DFT results

Calculations on Fe_Zn in ZnSiO3 ilmenite (1 in 8) with HSE yield a calculated HOMO-LUMO gap of 3.670 eV, a total spin magnetic moment of the cell of 4 Bohr magnetons and a maximum atom-resolved spin moment of 3.671 Bohr magnetons.
With OFR2, we obtain for Ir_Ta in TaTe4 in C2/c, monoclinic (1 in 6) a calculated HOMO-LUMO gap of 0.000 eV.